With LAK, we obtain for hexagonal nickel sulphide (remark: doubtful: it includes the strain energy of another functional's geometry) a ΔE relative to R3m of 107.1 meV per atom. With PET-OMat-S (machine-learned potential), we obtain for orthorhombic Rb₂V₂Br₅Cl (Amm2) (remark: not the ground state) an average volume per atom of 31.7 Å3/atom. Calculations on Sr3GeO (Imma) with DFT-PBEsol yield a formation energy per atom of -1.48 eV per atom. Calculations on LaPt2As2 (I4/mmm) with PET-OMAD-S (machine-learned potential) yield an average volume per atom of 19.9 Å3/atom. With HSEsol, we obtain for PtNiRu2 (P4/mmm) a computed energy gap of 0.00 eV. Calculations on BaPbI (R-3m) (+2% uniaxial strain along [11-20]) with rev-vdW-DF2 yield an average volume per atom of 45.6 Å3/atom. With MACE-MPA-0 (machine-learned potential), we obtain for orthorhombic LaTiNi₂ (Amm2) (remark: doubtful: it relaxed to a cell whose proportions differ from the given one's by over 8%) a formation energy per atom of -0.18 eV per atom. Calculations on trigonal Zr₃TiBi₂P₂ (P3m1) with DFT-r2SCAN (remark: without LO-TO splitting) yield a highest Γ-point phonon frequency of 376 cm-1.